LiAuSn (No. 194) | r2SCAN, from the optical spectrum | intraband plasma frequency 6.52 eV